We ran TASK on nitrogen in place of oxygen plus added hydrogen close to where amorphous Al₂O₃ meets the (001) surface of bixbyite-phase In₂O₃ (in bixbyite In₂O₃, 7.2 Å from interface 1) (remark: one site in one model; a metastable level in HSE06; the passivant doesn't stay bonded at the defect; a nearby site is lower; a lower state of another sort isn't counted; includes a wider rearrangement of the stack; an unsure charge correction; its depth differs with its charge; the same calculation in HSE06 missed its lab check) and found that its transition level above valence band of bixbyite In2O3 (+5/+4) is 0.28 eV.